Calculated properties

ZnMn2TeO6 (space group R3) was studied in r2SCAN+U+rVV10, where its V/N equals 11.2 Å³ per atom.

Ag2InI5 (space group C2) was studied in r²SCAN, where its V/N equals 40.5 Å³ per atom.

Within r²SCAN, Ta2ON2 (space group Pmn2_1) is found to have a V/N of 11.5 Å³ per atom.

Within r²SCAN, MoTcO5 (space group C2/c) is found to have a V/N of 14.7 Å³ per atom.

Pt2IrO6 (space group P-31m) was studied in r2SCAN+rVV10, where its V/N equals 11.4 Å³ per atom.

MnIrO4 (space group I4_1md) was studied in r2SCAN+U, where its V/N equals 10.1 Å³ per atom.

Within r²SCAN, AuO2 (gold dioxide) (space group P2_1/c) is found to have a V/N of 11.2 Å³ per atom.

Within r2SCAN+U, BiW2O7 (space group P2/c) is found to have a V/N of 13.3 Å³ per atom.

Within r2SCAN+rVV10, AgAuO·H2O (space group P21) is found to have a V/N of 11.6 Å³ per atom.

Cd4BeO5 (space group I4_1/amd) was studied in r²SCAN, where its V/N equals 12.3 Å³ per atom.

NbCuSiSb (space group Cmcm) was studied in r²SCAN, where its V/N equals 16.6 Å³ per atom.

NiPd2O3 (space group Cm) was studied in r2SCAN+U, where its V/N equals 11.4 Å³ per atom.